At the HSE06 ΔSCF on r2SCAN+rVV10 geometries level, an F atom (bonded to C, and to Hf of the surface) of intact adsorbed hexafluoroacetylacetone (enol) on a-HfO2 functionalized with OH at 6.7 groups/nm² (0.84 nm⁻² coverage) (remark: not checked against measurements; one small patch, and a learned potential made the glass; at best metastable, as a reacted form is lower; a bond of the surface opens) shows a chemical shift ΔEb of the F 1s photoelectron line against C-bonded F (1.32 Å from its heavy-atom neighbour) in hexafluoroacetylacetone vapour of -1.21 eV.
At the HSE06 ΔSCF on r2SCAN+rVV10 geometries level, an F atom (bonded to Ta; F-Ta 1.87 Å; one of 4 alike) of intact adsorbed TaF5 on α-cristobalite SiO2(101) with 4.9 single silanols per nm² (coverage 0.61 per nm²) (remark: not checked against measurements) shows a F 1s core-electron binding energy shift (ΔCEBE) from F attached to Ta by a bond of 1.88 Å in gaseous TaF5 of -0.97 eV.
At the r2SCAN ΔSCF level, Al-site C complexed with O-site F in alpha-Al2O3 (space group R-3c, No. 167) (charge 0, atom: F with 3 Al at 1.84 to 2.09 Å, part of the defect) (remark: such values missed their lab check, which had only other elements) shows a F 1s BE shift referenced to the fluorine-on-oxygen defect with charge +1 of -0.73 eV, an initial-state contribution to the F 1s core-level shift relative to substitutional F on the O site in charge state +1 of -0.97 eV and a final-state contribution to the F 1s core-level shift relative to F on the O site in charge state +1 of 0.24 eV.
According to PBEsol ΔSCF on r2SCAN+rVV10 geometries, an F atom (bonded to Si of the surface; F-surface Si 1.58 Å; one of 2 alike) of reacted NF3 (split into N (on Si) and 3 × F (on Si)) on clean Si(100)-p(2×2) surface with asymmetric dimers (0.85 nm⁻² coverage) (remark: not checked against measurements; other products may be lower) has a F 1s BE shift (reference: F attached to N in NF3 vapor) of -3.60 eV.
At the RPBE ΔSCF on r2SCAN+rVV10 geometries level, an F atom (bonded to S; one of 2 alike) of intact adsorbed SF4 on pristine Ru(0001) (0.99 nm⁻² coverage) (remark: not checked against measurements; at best metastable, as a reacted form is lower) shows a F 1s core-electron binding energy (CEBE) shift vs. isolated SF4 (F attached to S, 1.56 Å from the adjacent heavy atom), with the work function of the surface without adsorbate added of -5.51 eV.
According to RPBE ΔSCF on r2SCAN+rVV10 geometries, an F atom (bonded to C; one of 6 alike) of intact adsorbed hexafluoroacetylacetone (enol) on O-terminated TiN(111) (1 ML of O on the sites of the next N layer, with H on one third of the O atoms) (1.08 nm⁻² coverage) (remark: not checked against measurements; an idealized termination; a bond of the surface opens) has a core-level F 1s binding-energy shift (relative to F bonded to C in gaseous Hhfac, 1.34 Å from its heavy neighbour, after adding the adsorbate-free surface's work function) of -2.99 eV.